Simulation summary

r2SCAN+rVV10 predicts that the reaction Zr(NMe2)4 → C8H23N4Zr* + H* (by C-H scission, on the surface's metal atoms; Zr(NMe2)4 = tetrakis(dimethylamido)zirconium) at a full inhibitor layer of aniline (bound by aniline → C6H6N* + ½ H2; 4.5 per nm²) on bare TiN(100) (1.78 nm² cell) (remark: not checked against measurements) has an E(adsorbed products) − E(separated reactants) of 1.70 eV.

r2SCAN+rVV10 gives the reaction HCOOH → CHO2* + H* (by C-H scission) on Mo (110), bare (surface cell area 1.12 nm²) (remark: not checked against measurements) an E(adsorbed products) − E(separated reactants) of -2.39 eV.

optB88-vdW//rev-vdW-DF2 predicts that the surface reaction RhCl2_ads → RhCl_ads + Cl_ads on RhAl(110), Al/Rh termination (remark: this method puts whole depositions too far uphill) has an energy change of the surface reaction, each species adsorbed on its own of 0.20 eV.

rev-vdW-DF2 predicts that the reaction chain-C6* → CCCCC* + C* on Rh(111) (chain-C6: a chain of bare carbon atoms) (remark: not checked against measurements) has an energy change of the surface reaction, each species adsorbed on its own of -0.18 eV.

RPBE//rev-vdW-DF2 gives the dissociation of adsorbed HCN into adsorbed CH and N on Ru(10-15) (remark: not checked against measurements) an energy change of the surface reaction, each species adsorbed on its own of -0.49 eV.

r2SCAN+rVV10 predicts that the etch step (*Si)2(*SiF)CF + F2(g) → (*Si)(*SiF)CF2 + *SiF (F2 breaking the C-Si back bond; C in place of the reacting Si atom) on Si(100)(2×1) with two F atoms per dimer (one on each Si) (cell area 1.18 nm²) (remark: not checked against measurements) has an E(product) − E(separated reactants) of -5.57 eV.

rev-vdW-DF2 gives HF* → F* + H* on Si-terminated Mo5Si3(110) (remark: not checked against measurements) an energy change of the surface reaction, each species adsorbed on its own of -1.48 eV.

RPBE//rev-vdW-DF2 predicts that the dissociation of adsorbed MoO(NH2) into adsorbed Mo(NH2) and O on Mo/N-terminated β-Mo2N(001) (remark: this method puts whole depositions too far uphill) has an energy change of the surface reaction, each species adsorbed on its own of 1.68 eV.

r2SCAN+rVV10//rev-vdW-DF2 gives the surface reaction WO(OH)Cl2* + H* → WOCl2* + H2O* on the Si-terminated (112) surface of tetragonal WSi2 (remark: this method puts whole depositions too far uphill; the surface itself rearranges) an energy change of the surface reaction, each species adsorbed on its own of 0.81 eV.

RPBE//rev-vdW-DF2 gives the dissociation of adsorbed C2H4 into adsorbed CH2CH and H on W(110) (remark: not checked against measurements) an energy change of the surface reaction, each species adsorbed on its own of -0.62 eV.

optB88-vdW//rev-vdW-DF2 predicts that the reaction Sc(Me-amd)* → Sc* + Me-amd* on Sc/Si-terminated ScSi(010) (axes c < a < b) (Me-amd: N,N'-dimethylacetamidinate) (remark: this method puts whole depositions too far uphill; the program warned about an electronic state) has an energy change of the surface reaction, each species adsorbed on its own of 0.98 eV.

r2SCAN+rVV10//rev-vdW-DF2 predicts that the reaction Al(iPr-amd)(C2H5)* → Al(iPr-amd)* + C2H5* on Al-terminated θ-CuAl2(001) (iPr-amd: N,N'-diisopropylacetamidinate) (remark: this method puts whole depositions too far uphill) has an energy change of the surface reaction, each species adsorbed on its own of 0.15 eV.

r2SCAN+rVV10 predicts that the reaction O-H* + WCl5 → O-WCl4* + HCl at a full inhibitor layer of acetylacetone (enol) (bound by Hacac + OH* → C5H7O2* + H2O; 3.6 per nm²), less one molecule per cell, on amorphous Al2O3 with 7.2 OH/nm² (surface cell area 1.11 nm²) (remark: not checked against measurements; a product has no bond to the surface, and might desorb; a surface atom is drawn up, over an unknown barrier; one patch of a glass that a learned potential made; the slab has a lower form) has an E(adsorbed products) − E(separated reactants) of -1.83 eV and a ΔEr for non-interacting reactants going to non-interacting products of -1.46 eV.

ωB97M-V//r2SCAN+rVV10 predicts that the reaction [C2F3O2]* + Mo(CO)6 → [C2F3O2]Mo(CO)5* + CO at a full inhibitor layer of CF3COOH (bound by CF3COOH + OH* → C2O2F3* + H2O; 3.4 per nm²), less one molecule per cell, on amorphous SiO2 with 4.1 OH per nm² (1.45 nm² cell) (remark: not checked against measurements; one patch of a glass that a learned potential made; the separated products may be too high; the slab has a lower form) has a ΔEr for non-interacting reactants going to non-interacting products of 0.71 eV.

rev-vdW-DF2 gives the elementary step SiH3SiH2SiH2* → SiH3SiH2* + SiH2* on Ni-terminated δ-phase Ni2Si(100) (b < a < c setting) (remark: not checked against measurements; an adsorbate has partly split; a bond is so stretched that an adsorbate may be little more than its pieces) an energy change of the surface reaction, each species adsorbed on its own of -0.24 eV.

r2SCAN+rVV10 predicts that the reaction O-H* + HfCp2Me2 → O-Hf(C5H5)2Me* + CH4 (HfCp2Me2 = bis(cyclopentadienyl)dimethylhafnium) at a full inhibitor layer of butanethiol (bound by BuSH + OH* → C4H9S* + H2O; 3.3 per nm²), less one molecule per cell, on amorphous HfO2 with 6.7 OH/nm² (surface cell area 1.19 nm²) (remark: not checked against measurements; one patch of a glass that a learned potential made) has an E(adsorbed products) − E(separated reactants) of -2.58 eV and a ΔEr for non-interacting reactants going to non-interacting products of -2.45 eV.

optB88-vdW//rev-vdW-DF2 gives the reaction Al(CH2CHCH2)(N(CH3)2)2* → Al(CH2CHCH2)(N(CH3)2)* + N(CH3)2* on Al/Ir-terminated IrAl(110) (remark: this method puts whole depositions too far uphill) an energy change of the surface reaction, each species adsorbed on its own of 0.41 eV.

r2SCAN+rVV10//rev-vdW-DF2 gives H atom transfer from adsorbed CH3CHCH2 to the Si-terminated NiSi2(111) surface, leaving CH3CHCH* (remark: not checked against measurements) an energy change of the surface reaction, each species adsorbed on its own of 0.20 eV.

rev-vdW-DF2 on r2SCAN+rVV10 geometries gives the reaction Si-O + H2O → Si-OH + H-O of one molecule with one Si-O bond in a-MgSiO3 (for cleavage of one typical Si–O bond of length 1.62 Å, Si center bound to 4 O, departing O bound to 1 Si and 2 Mg, angles at O of 98° and 130° to the bond) (remark: the same calculation in r2SCAN+rVV10 missed its lab check on reaction energies; a learned potential made the glass; other bonds change too; the search is unsure in glasses with a metal; the attacked bond doesn't fully break) a net reaction energy E_rxn (reference: molecule in vacuum and empty glass matrix, negative values favorable) of 0.46 eV.

ωB97M-V//r2SCAN+rVV10 predicts that the reaction NH2* + tBuCOOH → O2CtBu* + NH3 (tBuCOOH = pivalic acid) on amorphous Si3N4 with 4.3 NH2 and 4.3 NH per nm² (1.16 nm² cell) (remark: not checked against measurements; its edge-sharing tetrahedra may be unusually reactive; one patch of a glass that a learned potential made; the slab has a lower form) has an E(adsorbed products) − E(separated reactants) of -1.12 eV, a ΔEr for non-interacting reactants going to non-interacting products of -0.71 eV, an E(separated products) − E(separated reactants), with the surface annealed of -0.85 eV and an E_des of the gaseous product of 0.41 eV.

r2SCAN+rVV10//rev-vdW-DF2 predicts that CH3CH2CH2C(a) → CH3CH2CHC(a) + H(a) on the (110) face of CsCl-prototype RuSi terminated by both Ru and Si (remark: not checked against measurements) has an energy change of the surface reaction, each species adsorbed on its own of -0.13 eV.

PBE0-D3(BJ) on r2SCAN+rVV10 geometries gives the reaction Ta-O + NH3 → Ta-NH2 + H-O of one molecule with one Ta-O bond in a-Ta2O5 (attack on Ta bonded to 6 O, cleaving one typical 2.07 Å bond to O that links 3 Ta, at 106° and 106° to that bond) (remark: the same calculation in r2SCAN+rVV10 missed its lab check on reaction energies; a learned potential made the glass; other bonds change too; the search is unsure in glasses with a metal; the attacked bond doesn't fully break) a net reaction energy E_rxn (reference: molecule in vacuum and empty glass matrix, negative values favorable) of 1.39 eV.

RPBE//rev-vdW-DF2 predicts that the surface reaction SiClI_ads → SiI_ads + Cl_ads on NiSi(111), Ni/Si termination (remark: not checked against measurements; the surface itself rearranges; a bond is so stretched that an adsorbate may be little more than its pieces) has an energy change of the surface reaction, each species adsorbed on its own of -0.91 eV.

optB88-vdW//rev-vdW-DF2 gives the surface reaction AlH2Cl_ads → AlHCl_ads + H_ads on NiAl(110), Al/Ni termination (remark: this method puts whole depositions too far uphill) an energy change of the surface reaction, each species adsorbed on its own of -0.15 eV.